DFT results

Task: estimate the DFT (r2SCAN) result for Ti2MoN3 [P4/mmm] (remark: doubtful: the cell and its end members may not have kept one structure).
Answer: energy of mixing from MoN and TiN in the Pm-3m structure -24.35 meV/atom